Calculated properties

Formula & Case & Theory & Remark & Work function with the adsorbate present [eV] \\
\hline
clean (010) face of orthorhombic NiSi (Pnma, shortest axis b) & intact adsorbed GaEt3, coverage 0.89 per nm² & r²SCAN on r²SCAN+rVV10 geometries & the thin slab distorts; the surface is metastable, as it has a lower form; partly dissociated, with a bond stretched by over 18%; at best metastable, as a reacted form is lower & 4.33 \\
adsorbate-free Ru(0001) & intact adsorbed PhSH, coverage 0.99 per nm² & r²SCAN on r²SCAN+rVV10 geometries & at best metastable, as a reacted form is lower & 3.77 \\
Mo(110) surface with a 1/2 ML (2×1) oxygen overlayer in threefold sites & intact adsorbed HNMe2, coverage 0.89 per nm² & r²SCAN on r²SCAN+rVV10 geometries & - & 4.16 \\
clean (100)-oriented TiN surface & adsorbed product of the step SiMe2(NMe2)2 → SiMe2(NMe2)* + NMe2*, coverage 0.86 per nm² & r²SCAN on r²SCAN+rVV10 geometries & the product may have lower forms & 2.93 \\
clean (110)-oriented RuAl surface & intact adsorbed SiMe3(NHSiMe3), coverage 1.00 per nm² & r²SCAN on r²SCAN+rVV10 geometries & at best metastable, as a reacted form is lower & 3.89 \\
bare Cu(111) & reacted SO2Cl2 (split into O2S (on Cu) and 2 × Cl (on Cu)), coverage 1.14 per nm² & r²SCAN on r²SCAN+rVV10 geometries & other products may be lower & 4.80 \\
Ir(111)-(2×2)-O (θ = 1/4, fcc sites) & intact adsorbed SiHCl3, coverage 0.98 per nm² & r²SCAN on r²SCAN+rVV10 geometries & partly dissociated, with a bond stretched by over 18%; at best metastable, as a reacted form is lower & 5.88 \\
adsorbate-free W(110) & intact adsorbed thiophene, coverage 0.88 per nm² & r²SCAN on r²SCAN+rVV10 geometries & at best metastable, as a reacted form is lower & 4.08 \\